Computed values

transition-state theory on HSE06-D3(BJ)//r2SCAN+rVV10 run on SiOCH model surface of methylated a-SiO2 (2.8 Si-CH3/nm², 1.4 OH/nm²), reaction O-H* + SiH4 → O-SiH3* + H2, 10 Pa gas pressure, 1.45 nm² cell (remark: r2SCAN+rVV10 missed its lab check on sticking probabilities; one patch of a glass that a learned potential made; the slab may have a lower form) finished: log10(r_net / s⁻¹) per site at 150 °C, competing reactions neglected = -13.5, log10(r_net / s⁻¹) per site at 250 °C, competing reactions neglected = -10.6, log10(r_net / s⁻¹) per site at 350 °C, competing reactions neglected = -8.6, log10(r_net / s⁻¹) per site at 450 °C, competing reactions neglected = -7.1